DFT results

We ran DFT (r2SCAN) on Co1 Fe1 Zr2 (space group Fm-3m, No. 225) and found that its states at the Fermi level per eV per atom of its element (Zr 4d) is 0.43, its states at the Fermi level per eV per atom of its element (Fe 3d) is 0.34 and its states at the Fermi level per eV per atom of its element (Co 3d) is 0.25. We ran DFT (r2SCAN) on C24H20AlCl4P (space group I-4, No. 82) and found that its r2SCAN gap without the coupling is 4.15 eV. We ran DFT (r2SCAN) on O1 Zr2 (space group Pnnm, No. 58) and found that its states at the Fermi level per eV per atom of its element (Zr 4d) is 0.48 and its states at the Fermi level per eV per atom of its element (O 2p) is 0.045. When B3 C4 Gd4 (space group P2/m, No. 10) is calculated with DFT (r2SCAN), the electrons per atom (filled shells, Gd 5d) is 1.9, the electrons per atom (filled shells, Gd 4f) is 7.0, the band centre from the Fermi level (filled shells, Gd 4f) is -4.73 eV, the electrons per atom (filled shells, B 2p) is 2.3, the electrons per atom (filled shells, C 2p) is 3.3 and the band centre from the Fermi level (filled shells, C 2p) is -3.14 eV. When MnThI6 (space group P-31m) is calculated with r2SCAN+U+rVV10 shifted to the HSE06 gap, the refractive index at long wavelengths is 2.13, the electronic permittivity is 4.56, the refractive index at 589 nm is 2.24, the birefringence at long wavelengths is 0.088, the birefringence at 589 nm is 0.106 and the Abbe number is 14. We ran r2SCAN+rVV10 on TeSe5 (space group C2) and found that its mean Bader basin volume (Te) is 31.5 Å³ and its mean Bader basin volume (Se) is 27.2 Å³. We ran DFT (r2SCAN) on Nb1 Ni14 Sc1 (space group P4/mmm, No. 123) and found that its magnetisation is 0.40 T and its spin polarisation at Fermi level is -80 %. When La2 Pt1 Rh4 Sb3 (space group P-4m2, No. 115) is calculated with DFT (r2SCAN), the nearest neighbours (Rh–Sb) is 2.54 Å, the nearest neighbours (Rh–Pt) is 2.78 Å and the nearest neighbours (La–Rh) is 3.11 Å.